Calculated properties

| compound | symmetry | functional | result |
|---|---|---|---|
| Ba2Au6ZnSn | C2/m | r2SCAN | width of hyperbolic range 0.00 eV; mean interband ε2 from 800 to 2500 nm 41 |
| Sr₁₂Cu₅In intermetallic | Immm | r2SCAN | mean Bader basin volume (Sr) 28.3 Å³; mean Bader basin volume (Cu) 41.6 Å³; mean Bader basin volume (In) 74.3 Å³ |
| Ag₂Zn₄Al intermetallic | R-3m | r2SCAN | interband ε2 (3 eV) 7.7; interband ε2 (5 eV) 2.1 |
| PaIrS4 | Cccm | r2SCAN | electron density of states mass 1.6 m_e; effective density of conduction states at 300 K 4.8e+19 per cm³; distance to the next conduction band 0.33 eV; hole mass 1.0 m_e; hole density of states mass 1.3 m_e; effective density of valence states at 300 K 3.5e+19 per cm³ |